According to DFT-r2SCAN, Sc4NiRu2Sn (space group R-3m) has a formation energy of -0.6 eV per atom.
At the DFT-r2SCAN level, monoclinic Nb2Se3 (space group C2/m) shows a mean Bader charge (Nb) of 1.33 e and a mean Bader charge (Se) of -0.88 e.
At the DFT-r2SCAN level, cubic HfTaW4 (space group F-43m) shows a formation energy of -0.1 eV per atom.
According to r2SCAN+rVV10, triclinic C18H12CrF6 (space group P-1) has a hole mass (at 5° from b) of 11 m_e and a hole mass (at 15° from the normal to the bc plane) of 43 m_e.